Computed values

Calculations on a neutral vacancy on the gallium sublattice (V_Ga) (next to 3 As and 1 Sb) in Ga3Al3As5Sb in P3m1, No. 156 (48-atom simulation cell) with GGA-PBEsol yield a computed gap between filled and empty levels of 0.000 eV.
Calculations on Sn substituting for Ge in B20 CoGe in P213 (1 in 16) with GGA-PBE yield a computed gap between filled and empty levels of 0.000 eV.
With GGA-PBE, we obtain for neutral copper in an interstitial position (Cu_i) in SnGeSeTe in R3m, No. 160 (28-atom simulation cell) a computed gap between filled and empty levels of 0.000 eV.
With PBE+D3(BJ), we obtain for a carbon atom occupying a phosphorus lattice site (C_P) (next to 2 Al and 2 Ga) in Ga3Al3N4P2 in Cm, No. 8 (25% C doping) a computed gap between filled and empty levels of 0.000 eV.
Calculations on an indium atom occupying a molybdenum lattice site (In_Mo) (next to 2 Se and 4 Te) in MoSeTe in Pmma, No. 51 (sublattice concentration 1/8) with PBE0 yield a computed gap between filled and empty levels of 0.000 eV, a net spin moment of the cell of 1 μB and a largest spin moment on one atom of 0.294 μB.
With GGA-PBEsol, we obtain for Se substituting for Sb (site 1 of 5) in In4Al2PSb5 in P3m1 (1 in 15) a computed gap between filled and empty levels of 0.000 eV.
With GGA-PBE, we obtain for a nitrogen atom occupying a germanium lattice site (N_Ge) in Sn4GeC3 in P-43m, No. 215 (sublattice concentration 1/4) a computed gap between filled and empty levels of 0.000 eV.
With GGA-PBEsol, we obtain for a titanium atom occupying a niobium lattice site (Ti_Nb) in double perovskite Ba2ScNbO6 (25% Ti doping) a computed gap between filled and empty levels of 0.000 eV.
With MS2, we obtain for GaAlNP in P3m1, No. 156 a computed gap between filled and empty levels of 0.000 eV.
Calculations on a nitrogen atom occupying an oxygen lattice site (N_O) (next to 1 Ge and 2 Si) in ordered Ge0.5Si0.5O2 in Pmn21, No. 31 (6.25% N doping) with HSE06@PBE yield a computed gap between filled and empty levels of 2.657 eV, a net spin moment of the cell of 1 μB and a largest spin moment on one atom of 0.300 μB.
With r²SCAN+D3(BJ), we obtain for an iron atom occupying a molybdenum lattice site (Fe_Mo) (next to 5 S and 1 Se) in WMoS3Se in Cm, No. 8 (sublattice concentration 1/4) a computed gap between filled and empty levels of 0.000 eV.
With PBE0@PBE, we obtain for a neutral Al vacancy (site 1 of 2) in ZnAl2Se4 in I-4 (35-atom cell) a computed gap between filled and empty levels of 1.920 eV, a net spin moment of the cell of 1 μB and a largest spin moment on one atom of 0.197 μB.
Calculations on a bismuth atom occupying a tin lattice site (Bi_Sn) in ordered Sn0.25Ge0.75 in P-6m2, No. 187 (25% Bi doping) with LDA yield a computed gap between filled and empty levels of 0.000 eV.
With r²SCAN, we obtain for a neutral vacancy on the aluminum sublattice (V_Al) in InGaAlSb3 in P3m1, No. 156 (24-atom simulation cell) a computed gap between filled and empty levels of 0.000 eV.
Calculations on neutral antisite selenium on the sulfur sublattice (Se_S) (site 3 of 3) in Pb3S2Se in P-1, No. 2 (36-atom simulation cell) with GGA-PBEsol yield a computed gap between filled and empty levels of 0.155 eV.
Calculations on a bismuth atom occupying a germanium lattice site (Bi_Ge) (site 2 of 2) in ordered Ge0.75Si0.25O2 in C2/m, No. 12 (16.7% Bi doping) with HSE06 yield a computed gap between filled and empty levels of 0.000 eV.